DFT results

MgCoCuO₃ in Pmn2₁, orthorhombic
functional: PET-OMat-S (machine-learned potential)
Hill shear modulus: 47.89 GPa
Hill Young's modulus EH: 113.6 GPa
maximum phonon frequency at Γ (simulation cell): 518.4 cm^-1
Poisson's ratio (Voigt–Reuss–Hill average): 0.186
polycrystalline longitudinal sound velocity: 4.821 km/s
vt (polycrystal): 2.994 km/s

Zr₃Nb₂N₅ in C2/m, monoclinic, (100)-oriented surface, 13.8 Å thick film
functional: DFT-PBEsol
workfunction: 4.48 eV

GeS₂ in Fdd2, orthorhombic, (010)-oriented surface, 20.7 Å thick film
functional: DFT-HSE06
calculated bandgap: 2.73 eV
observed: bulk GeS2 (amorphous): optical gap 3.2 eV (298 K, approximate)

FePd₂O₆ in P-31m, trigonal
functional: DFT-r2SCAN
largest local spin magnetic moment μ_spin: 3.462 Bohr magnetons

Pd₅SnSe₂, neutral point defect v_Se in a sheet, 32-atom supercell
functional: DFT-PBEsol
remark: doubtful
workfunction: 4.86 eV

TiRu2Ni3Al4, (110) film, about 8 Å thick, with Pt for the outermost Al
functional: DFT-PBEsol
workfunction: 5.15 eV

CrPt₇ in Fm-3m, cubic
functional: HSE03
electronic density of states near the Fermi level (within about 0.4 eV): 1.009 states/eV per atom
spin polarization near the Fermi level: 17.32 %
largest local spin magnetic moment μ_spin: 3.641 Bohr magnetons

MoPt3Ni3 in P63/m, neutral Ni vacancy, 28-atom cell, from the pure elements
functional: PET-OMat-S (machine-learned potential)
energy of formation: 1.33 eV

C₃N₂H₄I in C2/m, monoclinic, free-standing 2D crystal, 1-layer
functional: MS1
ionization energy: 5.67 eV

W₃Ag in Immm, orthorhombic
functional: PET-OMat-S (machine-learned potential)
remark: without LO-TO splitting
highest phonon wavenumber at q = 0 (without LO–TO splitting): 213 cm^-1

BaVF6 in R-3m, (11-20) surface, 11.1 Å film
functional: DFT-PBEsol
specific surface energy: 0.17 J m-2

In4Al4S7I in P1, close pair
functional: DFT-HSE06
electronic density of states near the Fermi level (within about 0.4 eV): 0.050 states/eV per atom

Fe₄Co₃ in I4/mmm, tetragonal
functional: PET-OMat-S (machine-learned potential)
Hill shear modulus: 84.87 GPa
Hill Young's modulus EH: 219.6 GPa
elastic stiffness coefficient c11: 246.4 GPa
elastic stiffness coefficient c12: 146.1 GPa
elastic stiffness coefficient c13: 142.7 GPa
elastic stiffness coefficient c33: 241.7 GPa

HfMo₂Ti₂S₅Se₅ in Cm, monoclinic
functional: DFT-HSE06
electronic density of states near the Fermi level (within about 0.4 eV): 0.187 states/eV per atom
spin polarization near the Fermi level: 47.40 %
largest local spin magnetic moment μ_spin: 1.459 Bohr magnetons

Zr₃Ti₃SiAs₂ in P31m, trigonal, point defect P_As, 1 of 6 replaced
functional: r2SCAN+D3(BJ)
electronic density of states near the Fermi level (within about 0.4 eV): 0.501 states/eV per atom

SnGeSe₂ in Cm, monoclinic, neutral point defect Seᵢ, 48-atom supercell
functional: DFT-PBEsol
greatest distance moved by any host atom: 0.850 Å

BaMg₂AuSi in I4mm, tetragonal, (100)-oriented surface, 4.5 Å thick film
functional: DFT-HSE06
remark: doubtful: it includes the strain energy of another functional's geometry
specific surface energy: 0.82 J m-2

Mn2AlO6, (10-10) film, about 8 Å thick (on the ordered crystal's own axes)
functional: DFT-PBEsol
cell length a: 4.180 Å
unit-cell parameter b: 4.695 Å
mean nearest-neighbour distance: 1.780 Å
thickness between the outermost atoms: 7.047 Å

CaHgO₂ in P6₃/mmc, hexagonal, (11-20)-oriented surface, 7.1 Å thick film
functional: DFT-r2SCAN
specific surface energy: 0.67 J m-2

AlCl₃ in R-3, rhombohedral, free-standing 2D crystal, 1-layer
functional: r2SCAN+D3(BJ)
E_vac − E_CBM: 1.97 eV

CaYSc₂Se₄ in P2/m, monoclinic, neutral point defect v_Se (next to 1 Ca, 3 Sc and 2 Y), 32-atom supercell
functional: DFT-r2SCAN
mean outward NN displacement Δr around the defect: -0.001 Å
greatest distance moved by any host atom: 0.075 Å

Pd₈Au in I4/mmm, tetragonal, (100)-oriented surface, 4.1 Å thick film
functional: DFT-HSE06
electronic density of states near the Fermi level (within about 0.2 eV): 1.056 states/eV per atom

Ti₃MoC₃N in R3m, rhombohedral
functional: DFT (LDA)
electronic density of states near the Fermi level (within about 0.4 eV): 0.366 states/eV per atom

Rb2MnF5 in P4/mmm, neutral Mn vacancy, 32-atom cell
functional: DFT-r2SCAN
calculated largest gap near EF: 1.711 eV
calculated energy gap between occupied and unoccupied states: 0.000 eV